Simulation summary

Task: estimate the DFT (PBEsol) result for YScCu2Ga2 (#164) (at 3 GPa).
Answer: DOS near E_F (about ±0.2 eV) 0.488 states/eV per atom

Task: estimate the DFT (PBEsol) result for TiTa2Mn3 (P4/mmm).
Answer: calculated E_gap 0.00 eV

Q: What does PET-OMAD-S (machine-learned potential) give for In4BSb5 (#44) (+1% biaxial strain in the (001) plane)?
A: The lowest optical-branch frequency at the BZ center (negative for an imaginary mode) is 31.55 1/cm.

Q: What does r2SCAN+D3(BJ) give for RbAu2PSe4 (#23) (at 1.5 GPa)?
A: The calculated E_gap is 1.24 eV.

Q: What does DFT (PBEsol) give for RuNi4Al5 (P4/mmm) (remark: without LO-TO splitting)?
A: The highest optical phonon frequency at Γ is 383 1/cm.

Q: What does r2SCAN meta-GGA give for BaMg2O3 (#71) (at 4 GPa)?
A: The lowest optical-branch frequency at the BZ center (negative for an imaginary mode) is 121.3 1/cm, the average high-frequency dielectric constant is 3.549 and the mean long-wavelength refractive index is 1.884.

Q: What does optB88-vdW give for In4N3As (#25)?
A: The E_form is 0.03 eV per atom.

Q: What does DFT (PBEsol) give for ordered K0.5Rb0.5CaAs0.5Sb0.5 (#99)?
A: The lowest optical-branch frequency at the BZ center (negative for an imaginary mode) is 44.23 1/cm, the average high-frequency dielectric constant is 6.143 and the mean long-wavelength refractive index is 2.478.